Calculated properties

We ran harmonic transition-state theory on RPBE//rev-vdW-DF2 on the reaction Ru(chd)(CO)3* → Ru(cyclo[CH2CHCHCHCHCH])(CO)3* + H* on Ru(10-15) precovered with 5.9 O per nm² (1.69 nm² cell, chd: 1,3-cyclohexadiene) (remark: a ligand is bound by another atom than usual; the layer rearranges into a higher form than its reference, and a lower one may exist; an adsorbed state may be short-lived; the search may have missed a lower arrangement of the layer; may be too fast, as any rise to the separated fragments isn't counted; the reactant is unbound in this method, so this means little) and found that its decadic logarithm of the forward rate coefficient in s⁻¹ at 200 °C is 0.0, its decadic logarithm of the forward rate coefficient in s⁻¹ at 300 °C is 2.4 and its decadic logarithm of the forward rate coefficient in s⁻¹ at 400 °C is 4.0. When the Langmuir-Hinshelwood step hfac* + CH$_3$OH* → Hhfac* + CH$_3$O* on Rh(100) (Hhfac: hexafluoroacetylacetone (enol), hfac: hexafluoroacetylacetonate) is calculated with harmonic transition-state theory on r²SCAN+rVV10//rev-vdW-DF2 (remark: the same calculation in rev-vdW-DF2 missed its lab check on barriers; a lower minimum lies just before the saddle), the log10 of the site-normalized forward rate constant in s⁻¹ at unit coverages, 200 °C is 13.0, the log10 of the site-normalized forward rate constant in s⁻¹ at unit coverages, 300 °C is 13.1 and the log10 of the site-normalized forward rate constant in s⁻¹ at unit coverages, 400 °C is 12.8. When the reaction SiH3Cl* → SiH2Cl* + H* on Si-terminated tetragonal MoSi2(112) precovered with 3.6 (Cp) per nm² (slab area 1.65 × 10⁻¹⁴ cm² per cell) is calculated with harmonic transition-state theory on rev-vdW-DF2 (remark: this method missed its lab check on clean surfaces' barriers; the layer rearranges into a higher form than its reference, and a lower one may exist; the search may have missed a lower arrangement of the layer), the decadic logarithm of the forward rate coefficient in s⁻¹ at 200 °C is 3.0, the decadic logarithm of the forward rate coefficient in s⁻¹ at 300 °C is 4.5, the decadic logarithm of the forward rate coefficient in s⁻¹ at 400 °C is 5.6, the log10 of the reverse rate constant in s⁻¹ at 300 °C, per site at unit coverages is 5.6 and the log10 γ (reaction probability per gas-phase collision with the surface, no blocking by the layer, 300 °C) is -8.9. We ran harmonic transition-state theory on rev-vdW-DF2 on the surface step NH$_3$* + O* → NH$_2$* + OH* on the Al/Ru-terminated (110) face of RuAl (remark: this method missed its lab check on barriers; the barrier may be too low, as DFT didn't follow the whole path) and found that its log10 of the site-normalized forward rate constant in s⁻¹ at unit coverages, 200 °C is 1.0, its log10 of the site-normalized forward rate constant in s⁻¹ at unit coverages, 300 °C is 2.9, its log10 of the site-normalized forward rate constant in s⁻¹ at unit coverages, 400 °C is 4.3 and its log10 of the reverse rate constant in s⁻¹ at 300 °C, per site at unit coverages is 6.7. We ran harmonic transition-state theory on optB88-vdW//rev-vdW-DF2 on the reaction MoCp(CO)2(NO)* + H* → Mo(CO)2(NO)* + CpH* on Mo(111) (remark: the same calculation in rev-vdW-DF2 missed its lab check on barriers; an adsorbate's ring lies on the surface, and has nearly left its metal; the saddle is only one stage's, and another may be higher; DFT didn't follow the whole path) and found that its log10 of the site-normalized forward rate constant in s⁻¹ at unit coverages, 200 °C is -3.4, its log10 of the site-normalized forward rate constant in s⁻¹ at unit coverages, 300 °C is -0.5 and its log10 of the site-normalized forward rate constant in s⁻¹ at unit coverages, 400 °C is 1.5. We ran harmonic transition-state theory on RPBE//rev-vdW-DF2 on the reaction ZrCp2Cl* → ZrCpCl* + (Cp)* on Al-terminated D023-ZrAl3(110) (remark: the barrier may be far too high, as the path may not begin at the reactant's lowest pose) and found that its decadic logarithm of the forward rate coefficient in s⁻¹ at 200 °C is 3.1, its decadic logarithm of the forward rate coefficient in s⁻¹ at 300 °C is 4.9, its decadic logarithm of the forward rate coefficient in s⁻¹ at 400 °C is 6.1 and its log10 of the reverse rate constant in s⁻¹ at 300 °C, per site at unit coverages is 2.1. When the reaction Cu(hfac)(vtms)* → Cu(vtms)* + hfac* on Al/Cu-terminated θ-CuAl2(101) (hfac: hexafluoroacetylacetonate, vtms: vinyltrimethylsilane, SiC5H12) is calculated with harmonic transition-state theory on RPBE//rev-vdW-DF2, the decadic logarithm of the forward rate coefficient in s⁻¹ at 200 °C is 13.0, the decadic logarithm of the forward rate coefficient in s⁻¹ at 300 °C is 13.1, the decadic logarithm of the forward rate coefficient in s⁻¹ at 400 °C is 13.1 and the base-10 logarithm of the reactive sticking coefficient at 300 °C is -3.8. We ran harmonic transition-state theory on rev-vdW-DF2 on the reaction TaF* → Ta* + F* on Si-terminated TaSi2(10-12) precovered with 3.9 Cl per nm² (1.53 nm² cell) (remark: this method missed its lab check on clean surfaces' barriers) and found that its decadic logarithm of the forward rate coefficient in s⁻¹ at 200 °C is -1.7, its decadic logarithm of the forward rate coefficient in s⁻¹ at 300 °C is 0.8 and its decadic logarithm of the forward rate coefficient in s⁻¹ at 400 °C is 2.5.